First-principles data

| compound | symmetry | case | functional | remark | result |
|---|---|---|---|---|---|
| oxygen vacancy near the HfO2/Si(001) interface | - | 2.7 Å into the amorphous HfO2 from interface 1, the upper (001) face of Si against HfO2, total charge 0, reaction: the O vacancy + H2 → 2 H on its cations | RPBE | one path at one site in one model; the start was held apart, and is no minimum; the H2 is bound to the site; not checked against measurements | ΔE_rxn -1.94 eV |
| a-In–Ga–Zn–O with cation ratio In:Ga:Zn = 5:1:6 | - | O atom (bonded to 3 In and 1 Zn; 3.41 Å from the defect) at interstitial H (charge -1; as H on metal; nearest metals In at 1.8 Å, In at 1.9 Å, In at 2.8 Å, Ga at 3.1 Å and In at 3.5 Å) | LAK on r²SCAN geometries | such values missed their lab check; a learned potential made the glass; usually not the lowest form at this charge; includes a lasting rearrangement of the glass | ¹⁷O quadrupole coupling C_Q (eQV_zz/h) -1.99 MHz |
| TaN | P-6m2 | Zn migration by the vacancy mechanism, on N's site, paired with a vacancy of N | r2SCAN | - | q_Bader(Zn) at the transition state -0.93 e; magnetic moment of Zn at the transition state 0 Bohr magnetons; saddle-point relaxation volume 13.7 Å³; shortest Zn-Ta interatomic distance at the saddle point 2.29 Å; shortest Zn-N interatomic distance at the saddle point 2.96 Å |
| ruthenium oxide | No. 136 | V_O–Cl complex, Cl coordinated by 3 Ru and 5 O, vacancy formation energy included, Cl referenced to Cl2 gas and removed O to elemental O | r²SCAN+rVV10 on rescaled r²SCAN geometries | not checked against measurements; run without spin, though r2SCAN would give the crystal moments | dissolution energy neglecting zero-point vibrations 2.70 eV; zero-point-corrected dissolution energy (zero-point term from r²SCAN) 2.75 eV |
| amorphous InGaO_x (In/Ga = 3/1) | - | O atom (bonded to 3 In; to 4 In without the defect; 3.42 Å from the defect) at interstitial H (charge +1; as a hydroxyl; nearest metals In at 2.4 Å, In at 2.6 Å, Ga at 2.8 Å, In at 2.8 Å and In at 3.0 Å) | HSE06 on r²SCAN geometries | such values missed their lab check; a learned potential made the glass; includes a lasting rearrangement of the glass | ¹⁷O quadrupole coupling C_Q (eQV_zz/h) 4.84 MHz |
| the aqueous cleavage of the Si-Si bond of Si(OH)3-SiF3 (a cluster model of silicon) by HF2⁻ | - | 3 further explicit waters, etchant at 1 mol/L, associative path | ωB97M-V/SMD//B3LYP-D4 | this method missed its lab check | ΔG‡(25 °C, largest rise from reactants or any earlier minimum) 25.4 kJ/mol; decadic logarithm of the Eyring–Polanyi rate per bond in s⁻¹ at 25 °C with etchant at 1 mol dm⁻³ 8.3; log10 of the bimolecular Eyring rate constant per bond (L mol⁻¹ s⁻¹, 25 °C, dilute limit) 8.3 |
| gas-phase abstraction Cu(hfac)(vtms) + OH → Cu(Si(CH2)(CH3)2(CHCH2))(hfac) + H2O | - | hfac: hexafluoroacetylacetonate, vtms: vinyltrimethylsilane, SiC5H12 | ωB97X-D3(BJ) | - | net atomic charge of Cu in the first product by Hirshfeld partitioning 0.54 e; O-H distance (new bond, second product) 0.96 Å; MBO of the newly formed O–H bond in product 2 1.00; Hirshfeld atomic charge of O in the second reaction product -0.33 e |
| amorphous La2Si2O7 | - | reaction Si-O + HBr → Si-Br + H-O of one molecule with one Si-O bond, at one 1.66 Å bond picked for a low transition state, with the attacked Si bonded to 4 O, and the leaving O to 2 Si at an angle of 123° to the bond | rev-vdW-DF2 on r²SCAN+rVV10 geometries | the same calculation in r2SCAN+rVV10 missed its lab check on reaction energies; a learned potential made the glass; other bonds change too; the search is unsure in glasses with a metal | reaction energy relative to the gas-phase molecule and the pristine glass (negative = exothermic) 0.37 eV |
| isolated Cl adatom on Re(0001) | - | - | r²SCAN+rVV10 | not checked against measurements | E_ads (vs. isolated atom, negative = bound) -4.142 eV |
| (001)-oriented Si with an otherwise H-saturated 2×1 surface reconstruction | - | reaction B(C2H5)2* → BH(C2H5)* + C2H4(g) (β-hydride elimination; the group's β H atom goes to the B atom that bore the alkyl) at the two atoms of one dimer (Si-B(C2H5)2 and Si-H), calculated in a cell of 2.36 square nanometers | rev-vdW-DF2//r²SCAN+rVV10 | not checked against measurements; a lower path may exist; no saddle was found | reaction barrier 1.59 eV |
| MgZnO2 (Pmc21) with Sb on 12.5% of the Zn sites (2.6×10²¹ cm⁻³) | - | ordered alloy, periodic array of neutral dopants, at the undoped r2SCAN lattice, site symmetry m, no spin-orbit coupling | LAK on r²SCAN geometries | not checked against measurements; the host is distorted throughout the cell; another form is close in energy, and other methods may prefer it | computed ⟨E⟩ − Ev of the minority-spin impurity band in the bandgap 1.35 eV; computed low-energy edge of the spin-minority impurity band (IB) in the forbidden gap, measured from the VB top 1.00 eV; computed in-gap impurity band (IB) upper edge for minority spin (VBM = 0) 1.47 eV; fractional occupancy of the in-gap impurity band in the minority-spin channel 100 %; Sb character of the minority-spin in-gap impurity band 29 %; weight on the first coordination shell of Sb of the minority-spin impurity band (IB) within the bandgap 58 % |
| amorphous InGaO_x (In/Ga = 1/2) | - | Ga atom (bonded to 4 O; 3.45 Å from the defect) at interstitial H (charge -1; as a hydroxyl; nearest metals Ga at 2.4 Å, Ga at 2.6 Å, In at 2.6 Å, Ga at 2.7 Å and In at 3.0 Å) | LAK on r²SCAN geometries | such values missed their lab check; a learned potential made the glass; metals trap two of the electrons, and in HSE06 such forms are almost never as stable as charge +1 | gallium-71 quadrupolar coupling C_Q -21.2 MHz |
| an O vacancy near the interface of amorphous Y2O3 on amorphous SiO2 | - | 1.7 Å into the amorphous Y2O3 from interface 1, at a site bonded to 4 Y | r2SCAN | one site in one model; a metastable level in HSE06; the glass itself may hold the carrier; the same calculation in HSE06 missed its lab check | ε(+1/0) − E_VBM, a-Y2O3 3.28 eV |
| zinc-blende InP | F-43m | Hg on In's site, charge -1, atom: P with 3 In at 2.53 Å and 1 Hg at 2.54 Å, 2.5 Å from the defect | PBEsol ΔSCF on r²SCAN geometries | such values missed their lab check, which had only other elements; one k-point can split like atoms by about 0.3 eV | change in phosphorus 2p binding energy from its perfect-crystal value -0.39 eV |
| third intermediate in the aqueous cleavage of the Si-Sb bond of SiF3-SbH2 (a cluster model of antimony-doped silicon) by HF2⁻ | - | 3 further explicit waters, etchant at 1 mol/L, associative path; at this point: with the bond broken and a new group on the center | ωB97M-V/SMD//B3LYP-D4 | - | partial charge on the central Si from IAO population analysis 2.10 e; intrinsic atomic orbital (IAO) charge of the departing antimony -0.53 e |
| InF3(01-12) facet | - | reaction In(DME)* + 3 F* → In vacancy + InF3(DME)(g) (DME = 1,2-dimethoxyethane) at a top In atom (originally bonded to 6 F), simulation cell with a 1.17 nm² cross-section parallel to the surface | ωB97M-V//r²SCAN+rVV10 | not checked against measurements | desorption energy of the etching product 4.53 eV |
| α-aluminium oxide | - | Cr-on-Al substitution, charge -1, spin 2, about C1 symmetry, nucleus: O with 3 Al at 1.80 to 1.91 Å and 1 Cr at 2.02 Å, 2.02 Å from the atom with the most spin | DD-PBE0 on HSE06 geometries | - | isotropic ¹⁷O HFCC -4.43 MHz; ¹⁷O dipolar hyperfine coupling T (A∥ = a_iso + 2T) -0.49 MHz; CQ(¹⁷O) 2.22 MHz; Voronoi spin population of the atom 0.060 electrons |
| Zn-Si co-doped wurtzite Al0.75Sc0.25N with 4.17% Zn and 4.17% Si on the cation sites | - | no applied stress, one quasirandom Al32Sc12Si2Zn2N48 supercell, single-domain homogeneous reversal by way of the h-BN-type structure | LDA | not checked against measurements | activation barrier for ferroelectric switching 92.7 meV per formula unit; ΔE between final and initial polarization states, E_final − E_initial, with dopants kept on their original sites 5.0 meV per formula unit; Ps = ΔP/2 along the c axis 117.4 μC/cm2 |
| amorphous InZnO_x (In/Zn = 5/1) | - | In atom (neighbours O at 2.04, 2.08, 2.08 and 2.18 Å; H at 2.43 Å; nearest metal In at 2.99 Å; 2.21 Å from the defect) at an O vacancy holding one H (charge 0; as H on metal; the missing O was bonded to 3 In; nearest metals In at 2.1 Å, In at 2.1 Å, In at 2.2 Å, In at 3.1 Å and Zn at 3.5 Å) | HSE06 on r²SCAN geometries | not checked against measurements; a learned potential made the glass; the structure isn't a minimum in HSE06; it may ionize in a larger cell; this method's Ga and In couplings were 30 to 70% too small in two measured radicals; the isotropic part lacks core polarization; this form is never the stable one in HSE06 | isotropic hyperfine interaction with the indium-115 nucleus 725 MHz; ¹¹⁵In A-tensor principal value (smallest by absolute value) 684 MHz; second-strongest principal hyperfine coupling to the indium-115 nucleus 688 MHz; A_max(¹¹⁵In) (hyperfine principal value of largest magnitude) 802 MHz |
| amorphous InGaO_x (In/Ga = 1/1) | - | O atom (bonded to 3 In; to 4 In without the defect; 1.53 Å from the defect) at an O vacancy holding one H (charge -1; as H on metal; the missing O was bonded to 3 In and 1 Ga; nearest metals Ga at 1.9 Å, In at 2.4 Å, In at 2.6 Å, In at 2.7 Å and In at 3.1 Å) | r2SCAN | not checked against measurements; a learned potential made the glass; it may ionize in a larger cell; metals trap two of the electrons, and in HSE06 such forms are almost never as stable as charge +1; includes a lasting rearrangement of the glass; without the cell's charged background, about 0.2 eV higher per unit of positive charge; with the core hole its sign may differ | initial-state O 1s core-level binding energy shift relative to the O average in the defect-free film -0.27 eV; ΔEB(O 1s, initial state) with respect to the same site in the defect-free cell -0.43 eV |
| an extra Co atom in phosphosilicate glass with one P to eight Si | - | charge +1, mean over cells | PBEsol on r²SCAN geometries | not checked against measurements; the glass is a bond-switching model | barrier to diffuse 10 Å from its lowest-energy site 1.09 eV |
| hexagonal La2O3 | P-3m1 | F on O's site next to a vacancy of O, charge -2, spin 3/2, on the O site with 6 La at a mean 2.73 Å and the O site with 4 La at a mean 2.39 Å, about Cs symmetry, nucleus: La with 6 O at 2.40 to 3.05 Å, 3.76 Å from the atom with the most spin | DD-PBE0 on HSE06 geometries | hardly checked against measurements for such a metal; the ground state is unsure; the orbital term is left out, and may be large; the isotropic part lacks core polarization | isotropic part of the ¹³⁹La hyperfine tensor 31.6 MHz; anisotropic ¹³⁹La hyperfine coupling constant b (A∥ = a + 2b) -2.61 MHz |
| gaseous WO2 | - | name: tungsten dioxide | CCSD(T)//ωB97X-D3(BJ) | spin-contaminated | electron affinity E(optimized neutral) − E(optimized anion) 2.07 eV |
| bare (001) surface of monoclinic HfO2 | - | O atom (in C4H10AlO; bonded to C and Al, and to Hf of the surface) of reacted AlMe2(OiPr) (split into C4H10AlO (on Hf and O) and CH3 (on Hf)), coverage 0.95 × 10¹⁴ cm⁻² | PBEsol ΔSCF on r²SCAN+rVV10 geometries | not checked against measurements; the surface is metastable, as it has a lower form; other products may be lower | O 1s XPS chemical shift vs. the O atom bonded to C and Al in gas-phase dimethylaluminium isopropoxide (DMAI) 0.59 eV |
| O vacancy with added 2 H near the interface of SiO2 on Si(001) (model 2) | - | distance from interface 1 into the Si: 0.8 Å | TASK | one site in one model; a metastable level in HSE06; the same calculation in HSE06 missed its lab check | ε(+2/+1) − E_VBM, Si 0.03 eV; ε(-1/-2) − E_VBM, Si 0.86 eV |
| 4-atom zinc nucleus on the surface of monolayer MoSe2 | - | adsorption only, no surface reaction | PBEsol | the same calculation in r2SCAN+rVV10 missed its lab check | energy of the heaped or upright form relative to the flat-lying form -0.13 eV |
| gas-phase ligand exchange between PtH(CH3)(CO)2 and AlH3 to form PtH2(CO)2 and AlH2(CH3) | - | - | CCSD(T)//ωB97X-D3(BJ) | not checked against measurements | ΔrH(298 K) -47.2 kJ/mol |
| perovskite SrZrO3 with 1 Zr for Sr and 1 Sr vacancy in 8 formula units | - | lowest arrangement found, stress-free, space group Pmm2, pseudocubic axes a ≤ b ≤ c | PBEsol | not checked against measurements | cell length a 4.025 Å; length of lattice vector b 4.066 Å; lattice constant c 4.093 Å; volume per formula unit 66.98 Å³; mean angle subtended at a shared anion by adjacent octahedral cations 152.3 deg |
| aqueous-phase reaction of H2O with SiH2(SiH3)-SiH3 (Si cluster model) that breaks the Si-Si bond | - | adduct-free direct route in pure H₂O, 6 explicit waters in addition to the reactants | PBE0-D3(BJ)/SMD//B3LYP-D4 | this method missed its lab check | ΔG of the reactant complex vs. separated reactants (25 °C) 21.8 kJ/mol; TS1 free energy relative to the separate reactants at 25 °C (Si-O forms, Si-Si breaks, 2 H transfers) 114.8 kJ/mol; relative Gibbs energy ΔG of the intermediate (bond cleaved, incoming group bound to the central atom, 25 °C, separated reactants as zero) 107.7 kJ/mol; Gibbs free energy change from the separated reactants to the product complex at 25 °C -24.4 kJ/mol |
| a-In–Ga–Zn–O with cation ratio In:Ga:Zn = 2:1:3 | - | Zn atom (bonded to 4 O; 2.66 Å from the defect) at interstitial H (charge +1; as a hydroxyl; nearest metals Ga at 2.4 Å, Zn at 2.6 Å, Zn at 2.7 Å, In at 2.7 Å and Ga at 3.0 Å) | r2SCAN | such values missed their lab check; a learned potential made the glass | electric quadrupole interaction constant C_Q(⁶⁷Zn) -22.2 MHz; EFG tensor asymmetry 0.59 |
| wurtzite aluminium nitride | No. 186 | Sn-on-Al substitution, charge 0, spin 1/2, about Cs symmetry, nucleus: Al with 4 N at 1.88 to 1.89 Å, 3.06 Å from the atom with the most spin, mean of 2 alike | PBEsol on HSE06 geometries | this charge is never the stable one; the isotropic part lacks core polarization | ²⁷Al Fermi contact coupling A_iso -6.03 MHz; ²⁷Al anisotropic hyperfine constant b (A∥ = a + 2b) 0.26 MHz |
| the product complex of the gas-phase protolysis Rh(C2H4)2Cp + CH3SH → Rh(C2H4)2(CH3S) + CpH | - | singlet | ωB97X-D3(BJ) | - | S − ΣS(free reactants) at 298 K, 1 bar -191.8 J/(mol K); overall charge on the first reactant's atoms by Hirshfeld (stockholder) partitioning 0.25 e |